| compound | symmetry | functional | formation energy per atom [eV per atom] |
|---|---|---|---|
| CsGeSb | P3m1, #156 | MACE-MPA-0 (machine-learned potential) | -0.3 |